First-principles data

## the aqueous oxidation of the Si-H bond of SiH(SiH3)2-H (a cluster model of silicon) by H2O2 with HF, 3 further explicit waters, etchant at 1 mol/L, its parts already together, one-step oxidation
DLPNO-CCSD(T)/CBS//B3LYP-D4 plus ωB97M-V/SMD solvation results
remark: this method missed its lab check
Gibbs energy of the transition state relative to the separated reactants (Si-O forms, H-O forms, Si-H breaks, O-O breaks and 4 H transfers, 25 °C): 145.8 kJ/mol

## the aqueous cleavage of the Al-N bond of Al(OH)2(H2O)-NHAl(OH)2(H2O) (a cluster model of AlN) by water (helped by NH3), 3 further explicit waters, etchant at 1 mol/L, hydrolysis
r2SCAN-D4/SMD//B3LYP-D4 results
remark: this method missed its lab check; includes the metal's uptake of water; the metal may hold too few waters; forms with a further bridge, which can be much lower, were left out
Gibbs energy of the transition state relative to the separated reactants (Al-N breaks, 25 °C): 11.2 kJ/mol
Gibbs energy of the product complex relative to the separated reactants (25 °C): -83.2 kJ/mol

## HO2⁻-mediated Ge–H bond oxidation of the SiGe model cluster Ge(GeH3)(SiH3)2–H in aqueous solution, one-step oxidation, [etchant] = 1 M, 3 extra explicit H2O
ωB97M-V/C-PCM//B3LYP-D4 results
remark: this method missed its lab check; probably too high, as this functional overestimates saddles with a long O-O bond
Gibbs energy of the transition state relative to the separated reactants (Ge-O forms, H-O forms, Ge-H breaks and O-O breaks, 25 °C): 139.4 kJ/mol

## Si–Si bond cleavage by water in the Si cluster model SiH(SiH3)2-SiH3 in the aqueous phase, with 1 more explicit water, in pure H2O, direct path bypassing any adduct
r2SCAN-D4/SMD//B3LYP-D4 results
remark: this method missed its lab check; a structure keeps a stray imaginary mode
Gibbs energy of the transition state relative to the separated reactants (Si-O forms, Si-Si breaks and H transfer, 25 °C): 159.2 kJ/mol

## Ge(SiH3)2(OH)-GeH3 SiGe cluster model with its Ge-Ge bond oxidized by peroxyacetic acid in aqueous solution, one-step oxidation, [etchant] = 1 M, 3 extra explicit H2O
LC-ωPBE-D3(BJ)/SMD//B3LYP-D4 results
remark: this method missed its lab check
Gibbs energy of the transition state relative to the separated reactants (2 Ge-O bonds form, Ge-Ge breaks, O-O breaks and H transfer, 25 °C): 144.9 kJ/mol

## aqueous oxidation of the Ge-Ge bond of GeH3-GeH3 (a cluster model of germanium) by peracetic acid, one-step oxidation, [etchant] = 1 M, 3 extra explicit H2O
LC-ωPBE-D3(BJ)/SMD//B3LYP-D4 results
remark: this method missed its lab check
Gibbs energy of the transition state relative to the separated reactants (2 Ge-O bonds form, Ge-Ge breaks, O-O breaks and H transfer, 25 °C): 180.1 kJ/mol